First-principles data

Task: estimate the r2SCAN+rVV10 on rev-vdW-DF2 geometries result for an ordered monolayer of the phosphonic acid C12H24F3O3P (R-PO(OH)2 → RPO3H* + H*, R = 12,12,12-trifluorododecyl, H* on a surface anion) on pristine anatase TiO₂(101) (remark: not checked against measurements; a small difference, which magnifies errors).
Answer: energy change per molecule added on taking the packing density from 2.58 to 3.45 per nm² (negative if energy is released) -2.9 eV

Task: estimate the r2SCAN+rVV10//rev-vdW-DF2 result for the surface reaction WO₂Cl_ad → WO₂_ad + Cl_ad on Si-terminated WSi₂(112) (tetragonal phase) in the presence of 12.9 coadsorbed O per nm² (surface cell area 1.24 nm²) (remark: this method puts whole depositions too far uphill; the surface itself rearranges; the layer rearranges into a higher form than its reference, and a lower one may exist; may include a further rebuilding of the surface).
Answer: reaction energy for separately adsorbed reactants and products -0.01 eV

Q: What does rev-vdW-DF2 give for Rh(100) slab with a CHC adsorbate layer (surface cell area 1.16 nm²)?
A: The Φ at 0.9 adsorbates per nm² is 5.18 eV, the average Bader charge per adsorbate at a coverage of 0.9 nm⁻² is -0.45 e, the Φ at 3.4 adsorbates per nm² is 4.64 eV, the average Bader charge per adsorbate at a coverage of 3.4 nm⁻² is -0.46 e, the Φ at 5.2 adsorbates per nm² is 4.23 eV and the average Bader charge per adsorbate at a coverage of 5.2 nm⁻² is -0.47 e.

Q: What does r2SCAN + transition-state theory give for an O vacancy in amorphous Ga-Zn oxide (Ga:Zn = 1:2) (mean over sites) (remark: a learned potential made the glass; not checked against measurements)?
A: The log10 vacancy hopping rate [s⁻¹], lowest-Ea jump, charge +2, 100 °C is 2.9, the log10 vacancy hopping rate [s⁻¹], lowest-Ea jump, charge +2, 250 °C is 5.8 and the log10 vacancy hopping rate [s⁻¹], lowest-Ea jump, charge +2, 400 °C is 7.4.